Simulation summary

Calculations on Ba4Ru3O10 (barium ruthenium oxide) [Cmce, no. 64] with DFT-r2SCAN yield a shear modulus of 49 GPa and a Young's modulus of 127 GPa.
Calculations on NaMg2Zr5N4 (sodium magnesium zirconium nitride) [P-3m1, no. 164] with DFT-r2SCAN yield a shear modulus of 46 GPa and a Young's modulus of 118 GPa.
With r2SCAN+U, we obtain for KCu3Co4Mn2O12 [P321, no. 150] a shear modulus of 44 GPa and a Young's modulus of 113 GPa.
With DFT-r2SCAN, we obtain for KLa2Au4 intermetallic [I4/mmm, no. 139] a shear modulus of 15 GPa and a Young's modulus of 38 GPa.
With DFT-r2SCAN, we obtain for Ga2Ti2O7 (gallium titanium oxide) [P2_1/c, no. 14] a shear modulus of 30 GPa and a Young's modulus of 80 GPa.
Calculations on Zn11Ni9Al2O22(OH)2 [C2/m] with r2SCAN+U yield a shear modulus of 64 GPa and a Young's modulus of 171 GPa.
With r2SCAN+U, we obtain for V7SiO20 [P-1] a shear modulus of 20 GPa.
Calculations on V16N17 [P1] with DFT-r2SCAN yield a shear modulus of 234 GPa and a Young's modulus of 567 GPa.